According to DFT-LDA, the (112̄0) facet of KRhSe₂ in P3̄m1, #164 (9.6-Å-thick slab) has an ionization energy of 3.83 eV.
At the HSE06+D3(BJ) level, a two-dimensional structure of MgV₂O₂F₈ in C2/m, #12 (layer number N = 1) shows an ionization energy of 11.18 eV.
At the TASK level, a two-dimensional structure of HfZrSnS₆ in R3, #146 (3 monolayers) shows an ionization energy of 7.12 eV.
According to HSE06 hybrid DFT, the (100) facet of rubidium silver bismuth chloride in I4/m, #87 (7.3-Å-thick slab) has an ionization energy of 7.19 eV.
At the DFT-LDA level, the (112̄0) facet of NaLiBe₂As₂ in P3̄m1, #164 (5.7-Å-thick slab) shows an ionization energy of 4.78 eV.
According to mBEEF, the (0001) surface of Fr2RbSb in P63/mmc (6.0 Å film) has an ionization energy of 2.06 eV.
At the DFT (PBEsol) level, the (110) facet of Ba₂MgSO₆ in Fm3̄m, #225 (8.2-Å-thick slab) shows an ionization energy of 5.01 eV.
According to HSE06 hybrid DFT, the (110) surface of RuWO5 in Amm2 (4.0 Å film) (remark: doubtful: the run may have ended in a false, metastable or unconverged electronic or spin state) has an ionization energy of 7.58 eV.
According to HSE06 hybrid DFT, the (100) facet of double perovskite Sr₂CuOsO₆ (8.0-Å-thick slab) has an ionization energy of 4.51 eV.
At the DFT (PBEsol) level, the (10-10) surface of Sr2CdO3 in P-3m1 (12.3 Å film) shows an ionization energy of 3.99 eV.
According to r2SCAN+D3(BJ)-ATM, the (010) surface of Ca2ZrO4 in Pbam (4.9 Å film) has an ionization energy of 5.05 eV.
According to r2SCAN meta-GGA, the (100) facet of GaAlN₂ in Pca2₁, #29 (5.4-Å-thick slab) has an ionization energy of 5.83 eV.
At the r2SCAN meta-GGA level, the (001) facet of Sr₂SiF₈ in C2/m, #12 (13.1-Å-thick slab) shows an ionization energy of 6.49 eV.
At the r2SCAN meta-GGA level, the (112̄0) facet of HgZn₂S₃ in R3m, #160 (5.8-Å-thick slab) shows an ionization energy of 6.26 eV.
At the rev-vdW-DF2 level, the (001) facet of Ba₂Ag₂S₂Se in C2/m, #12 (5.9-Å-thick slab) shows an ionization energy of 4.47 eV.
At the r2SCAN+rVV10 level, the (110) surface of NiTaO4 in I41md (11.6 Å film) shows an ionization energy of 7.68 eV.
At the vdW-DF-C09 level, the (101) facet of scheelite-type calcium tungsten oxide (4.7-Å-thick slab) shows an ionization energy of 6.97 eV.
According to r2SCAN meta-GGA, the (101̄0) facet of Rb₂NaRhCl₆ in P3̄m1, #164 (6.0-Å-thick slab) has an ionization energy of 5.57 eV.
According to HSE06 hybrid DFT, the (100) facet of Pb₂SnS₃ in Immm, #71 (8.3-Å-thick slab) has an ionization energy of 4.85 eV.
At the optPBE-vdW level, the (010) facet of Na₂TlAs in P2₁/m, #11 (11.3-Å-thick slab) shows an ionization energy of 3.62 eV.
According to DFT (PBEsol), neutral Sn on the S site (next to 3 Sn) in a sheet of HfSn₂S₃Se₃ (periodic cell with 27 atoms) (remark: doubtful) has an ionization energy of 5.47 eV.
At the r2SCAN meta-GGA level, the (101̄0) facet of cesium dibromoiodide in R3̄m, #166 (14.8-Å-thick slab) shows an ionization energy of 6.09 eV.
According to r2SCAN+rVV10, the (010) surface of MgCN2 in Pnma (8.1 Å film) has an ionization energy of 5.56 eV.
At the HSE06 hybrid DFT level, Sn-site In in a sheet of stannic oxide (on 1 of 12 sublattice sites) shows an ionization energy of 9.16 eV.